When Na<sub>2</sub>Al<sub>2</sub>Te<sub>3</sub>S [No. 63] is calculated with HSE06, the calculated band gap is 2.46 eV.